Calculated properties

At the transition-state theory on HSE06-D3(BJ)//r2SCAN+rVV10 level, the etch step (*Si)3SiCl + H2O(g) → (*Si)2SiCl(OH) + *SiH (H2O breaking the Si-Si back bond) on H-Si(111) surface with each top Si atom singly terminated (1.15 nm² cell) (remark: r2SCAN+rVV10 missed its lab check on barriers) shows a log10 of the rate of passage through the TS in s⁻¹ per free site from the gas-phase reactant at 1 Torr and 25 °C of -29.7, a log10 of the rate of passage through the TS in s⁻¹ per free site from the gas-phase reactant at 1 Torr and 250 °C of -16.0, a log10 of the rate of passage through the TS in s⁻¹ per free site from the gas-phase reactant at 1 Torr and 600 °C of -8.5 and a log10(k/s⁻¹) for barrier crossing from the adsorbed state at 25 °C of -23.5.

At the transition-state theory on HSE06-D3(BJ)//r2SCAN+rVV10 with a CCSD(T) cluster correction level, the etch step (*O)3Si(NH2) + HF(g) → (*O)2SiF(NH2) + *OH (HF breaking the Si-O back bond) on α-cristobalite SiO$_2$(101) slab terminated by 4.9 single Si–OH groups per nm² of surface (1.63 nm² cell) (remark: r2SCAN+rVV10 missed its lab check on barriers; a higher saddle may lie on the way) shows a log10 of the rate of passage through the TS in s⁻¹ per free site from the gas-phase reactant at 1 Torr and 250 °C of -6.3, a log10 of the rate of passage through the TS in s⁻¹ per free site from the gas-phase reactant at 1 Torr and 600 °C of -2.9, a log10(k/s⁻¹) for barrier crossing from the adsorbed state at 25 °C of -13.0, a log10(k/s⁻¹) for barrier crossing from the adsorbed state at 250 °C of -2.0 and a log10(k/s⁻¹) for barrier crossing from the adsorbed state at 600 °C of 3.9.

According to transition-state theory on RPBE//r2SCAN+rVV10, the reaction H2O(g) → OH* + H* (dissociative adsorption) at the two atoms of one dimer (bare Ge and bare Ge) on otherwise H-passivated Ge(001)-2×1 surface (2.56 nm² cell) (remark: r2SCAN+rVV10 missed its lab check on barriers) has a log rate (base 10, s⁻¹ per free site) with the gas at 1 Torr as the initial state, at 300 °C of -2.7, a log rate (base 10, s⁻¹ per free site) with the gas at 1 Torr as the initial state, at 400 °C of -2.0 and a log rate (base 10, s⁻¹ per free site) with the gas at 1 Torr as the initial state, at 500 °C of -1.4.

According to transition-state theory on RPBE//r2SCAN+rVV10, the reaction PH3(g) → PH2* + H* (dissociative adsorption) at the two atoms of one dimer (bare Ge and bare Ge) on clean Si0.5Ge0.5(001)-2×1, strained to the lattice of Si (−2.0%) (2.36 nm² cell) (remark: r2SCAN+rVV10 missed its lab check on barriers; one random arrangement of the alloy) has a log rate (base 10, s⁻¹ per free site) with the gas at 1 Torr as the initial state, at 400 °C of -2.0, a log rate (base 10, s⁻¹ per free site) with the gas at 1 Torr as the initial state, at 600 °C of -0.9, a log rate (base 10, s⁻¹ per free site) with the gas at 1 Torr as the initial state, at 800 °C of -0.2 and a log rate (base 10, s⁻¹ per free site) with the gas at 1 Torr as the initial state, at 1000 °C of 0.3.